BiIn2Sb (P4mm), +0.75% isotropic strain within the (001) plane
functional: PBE+D3(BJ)
ΔE vs. the undeformed cell: 0.762 meV/atom
mean in-plane normal stress in the tension-positive convention: 0.462 GPa

Al2CuNi (P4mm)
functional: MACE-MPA-0 (machine-learned potential)
remark: without LO-TO splitting
highest-frequency Γ mode without LO–TO splitting: 328 cm⁻¹

AgCl6GaK2 (Fm-3m), -1% isotropic strain within the (111) plane
functional: GGA-PBEsol
volume: 24.7 Å^3/atom

HfO4Sn (P-3m1)
functional: GGA-PBEsol
volume: 29.4 Å^3/atom